DFT results

HSE predicts that a defect pair of a vanadium-on-Si substitution and a P-on-C substitution in 4H-silicon carbide in P6$_{3}$mc (4H polytype, charge 0, spin 1, on the quasi-cubic site of C and the quasi-cubic site of Si, about C3v symmetry, nucleus: C with 3 Si at 1.84 Å and 1 V at 1.99 Å, 1.99 Å from the atom with the most spin, mean of 3 alike) has a principal ¹³C hyperfine coupling constant of smallest magnitude of -7.46 MHz, a ¹³C hyperfine tensor eigenvalue with the second-largest absolute value of -11.1 MHz, a largest-magnitude principal value of the ¹³C hyperfine tensor of -12.6 MHz and a core spin-polarisation contribution to the ¹³C Fermi contact term of 1.13 MHz. r²SCAN predicts that a Ga atom (bonded to 4 O; to 5 O without the defect; 3.63 Å from the defect) at an O vacancy holding one H (charge +1; as H on metal; the missing O was bonded to 3 Ga and 1 Zn; nearest metals Ga at 1.7 Å, Ga at 2.1 Å, Ga at 2.3 Å, Zn at 2.8 Å and Ga at 3.5 Å) in amorphous Ga-Zn oxide (Ga:Zn = 5:1) (remark: not checked against measurements; a learned potential made the glass; without the cell's charged background, about 0.2 eV higher per unit of positive charge; with the core hole its sign may differ) has an initial-state Ga 1s core-level binding energy shift relative to the Ga average in the defect-free film of 0.24 eV and an initial-state contribution to the Ga 1s binding energy shift, referenced to the same atom with no defect present of 0.12 eV. r²SCAN predicts that an O atom (bonded to 2 Ga and 1 Zn; 2.79 Å from the defect) at interstitial H (charge -1; as H on metal; nearest metals Ga at 1.7 Å, Ga at 1.8 Å, Zn at 2.7 Å, Zn at 3.0 Å and Ga at 3.1 Å) in non-crystalline Ga-Zn oxide of metal composition Ga:Zn = 2:1 (remark: not checked against measurements; a learned potential made the glass; usually not the lowest form at this charge; without the cell's charged background, about 0.2 eV higher per unit of positive charge; with the core hole its sign may differ) has an initial-state O 1s core-level binding energy shift relative to the O average in the defect-free film of 0.16 eV and an initial-state contribution to the O 1s binding energy shift, referenced to the same atom with no defect present of -0.18 eV. RPBE on rescaled r2SCAN geometries predicts that the pair of substitutional Mn on the Al site and off-centre substitutional O on the Ni site in NiAl (nickel monoaluminide) in Pm-3m (CsCl-type, supercell with 108 lattice sites) (remark: not checked against measurements; may include binding to the vacancy beside O; only an order of magnitude, with no vibrational entropy) has a log₁₀ K$_{pair}$ at 100 °C (dilute-limit equilibrium ratio of pair concentration to the product of isolated-solute concentrations, all per host atom) of 2.3 and a log₁₀ K$_{pair}$ at 400 °C (dilute-limit equilibrium ratio of pair concentration to the product of isolated-solute concentrations, all per host atom) of 1.9. r2SCAN-D4//ωB97X-D3(BJ) predicts that the gas-phase dissociative electron attachment e⁻ + MgCpCl → MgCp⁻ + Cl (remark: not checked against measurements) has a thermochemical onset at 0 K of 4.10 eV. r2SCAN+rVV10 predicts that a 6-atom rhenium cluster supported on bare β-Si$_{3}$N$_{4}$(0001) (most stable cluster geometry obtained, surface reaction not included) (remark: this method missed its lab check; the surface is metastable, as it has a lower form) has an E$_{b}$ = [n E$_{adatom}$/slab − E$_{cluster}$/slab − (n − 1) E$_{slab}$]/n of 0.46 eV, a binding energy of one atom to the rest of the adsorbed cluster, relative to an isolated adatom (positive if bound) of 0.79 eV, an E$_{f}$/atom, referenced to the bulk metal of 1.74 eV, an average energy per atom needed to remove all atoms of the cluster from the surface to vacuum as free atoms of 6.21 eV and a dissociation energy into adsorbed 3-atom and 3-atom clusters of -2.13 eV. r2SCAN+rVV10 gives the reaction CH3* → CH2* + H* (decomposition of an adsorbed fragment; the group's H moves to a surface Ga atom that is two bonds from its site, and its C atom bonds to a surface Sb atom that is bonded to its site) at two bonded surface atoms (Ga-CH3 and Sb-H) on otherwise adsorbate-free GaSb(110) surface (1.58 nm² surface cell) a zero-point correction to ΔE$_{rxn}$ of -0.09 eV. LC-ωPBE-D3(BJ)/SMD//B3LYP-D4 gives aqueous scission of the Si-Si bond in SiHF-Si by OH⁻ together with N(CH$_{3}$)$_{4}$⁺ on the edge of a 10-atom silicon cage terminated with H, a cluster model of Si (100) (reactants plus 3 explicit H2O, preformed etchant complex conc. 1 M, associative mechanism) (remark: this method missed its lab check; no saddle was found, so a constrained structure stands in for it) a ΔG‡(TS1) vs. separated reactants (Si–O formation + H transfer, 25 °C) of 25.7 kJ mol⁻¹ and a Gibbs free energy of TS2 (Si–Si bond cleavage) relative to the separated reactants at 25 °C of -0.1 kJ mol⁻¹.